When non-polar orthorhombic (Pbcn) HfO2 with Gd on 6.25% of the cation sites and Ta on 6.25% of the cation sites (stress-free, one quasi-random Hf28Gd2Ta2O64 cell) is calculated with r2SCAN+rVV10 (remark: not checked against measurements), the shortest pseudocubic lattice parameter is 4.933 Å, the intermediate pseudocubic lattice parameter is 5.207 Å and the longest pseudocubic lattice parameter is 5.708 Å. When the polar Pca2₁ phase of Hf0.5Zr0.5O2 with 6.25 cat.% La and compensating vacancies on 1.56% of O sites (clamped to the polar phase's (111) plane at -3% biaxial strain, in its own lowest orientation, one quasi-random Hf15Zr15La2O63 cell) is calculated with DFT-LDA (remark: not checked against measurements), the shortest pseudocubic lattice parameter is 4.997 Å, the intermediate pseudocubic lattice parameter is 5.036 Å and the longest pseudocubic lattice parameter is 5.157 Å.